## MnP-type NiGe(100) surface, 5.4 Å slab
GGA-PBE results
surface energy: 1.5 J/m2

## SiO$_{2}$(010) surface (Cc, no. 9), 8.8 Å slab
GGA-PBEsol results
remark: doubtful: it includes the strain energy of another functional's geometry
surface energy: 1.7 J/m2
experimental value: SiO2 (phase not stated): mean surface energy = 0.3 J/m²

## Sc$_{4}$AlN$_{5}$(100) surface (C2/m, no. 12), 9.0 Å slab
optB88-vdW results
remark: doubtful: it includes the strain energy of another functional's geometry
surface energy: 3.9 J/m2

## Zr$_{3}$CN$_{2}$(10-10) surface (P-3m1, no. 164), 11.3 Å slab
LDA results
remark: doubtful: it includes the strain energy of another functional's geometry
surface energy: 3.1 J/m2

## HfTiSi$_{4}$(110) surface (F222, no. 22), 8.4 Å slab
GGA-PBEsol results
surface energy: 2.4 J/m2

## SnSiO4 (P-421m), (100) surface, 9.1 Å film
PBEsol+D3(BJ) results
remark: doubtful: it includes the strain energy of another functional's geometry
surface energy: 1.5 J/m2

## Sb2AsS2 (C2/m), (110) surface, 14.7 Å film
r²SCAN results
remark: doubtful: it includes the strain energy of another functional's geometry
surface energy: 0.5 J/m2

## In$_{2}$S$_{3}$(10-11) surface (R-3c, no. 167), 5.5 Å slab
PBE+D3 results
remark: doubtful: it includes the strain energy of another functional's geometry
surface energy: 0.5 J/m2

## Cd$_{3}$SeTe$_{2}$(100) surface (I-4m2, no. 119), 6.7 Å slab
PBE+D3(BJ) results
remark: doubtful: it includes the strain energy of another functional's geometry
surface energy: 0.4 J/m2

## ZnSiN$_{2}$(11-20) surface (P3m1, no. 156), 6.2 Å slab
PET-MAD-S 1.6 (machine-learned potential) results
surface energy: 1.2 J/m2

## CrNbC$_{2}$(11-20) surface (P-6m2, no. 187), 5.8 Å slab
r²SCAN results
remark: doubtful: it includes the strain energy of another functional's geometry
surface energy: 2.7 J/m2

## rock-salt NbC (Fm-3m), (001) surface, 17.7 Å film
MEAM (force field) results
surface energy: 2.5 J/m2
experimental value: NbC (Fm-3m): mean surface energy = 2.35 J/m²